First-principles data

| compound | symmetry | method | NN Ti–Pt separation [angstrom] | Pt–Pt nearest-neighbor distance [angstrom] | NN Ti–Pd separation [angstrom] | NN Pd–Pt separation [angstrom] |
|---|---|---|---|---|---|---|
| Pt5Pd5Ti2 | C2/m | r2SCAN meta-GGA | 2.70 | 2.71 | 2.71 | 2.74 |